Computed values

With HISS + one-dimensional multiphonon theory with HSE06 coupling, we obtain for Zn on Sn's site in rutile SnO2 (P42/mnm) (net spin 2 μB at charge 0 and 1 μB at charge -1) (remark: the same atoms are lower as another defect; from an extrapolated curve; near or past the s-wave limit, so it only shows fast capture; such values missed their lab check badly, and real capture can be far faster) a direct multiphonon capture cross-section at 300 K (hole capture at charge -1) of 2e-13 cm².

Calculations on an As$_\text{Si}$-P$_\text{C}$ pair in 4H-SiC (on the hexagonal site of C and the quasi-cubic site of Si, net spin 0 μB at charge +2 and 1 μB at charge +1, in a metastable form at charge +2) with r²SCAN + one-dimensional multiphonon theory with HSE06 coupling (remark: the same atoms are lower as another defect; one charge is never the lowest (negative U); the pair isn't bound at some charges; other routes probably dominate; such values missed their lab check badly, and real capture can be far faster) yield a direct multiphonon capture cross-section at 300 K (hole capture at charge +1) of 1.7e-23 cm².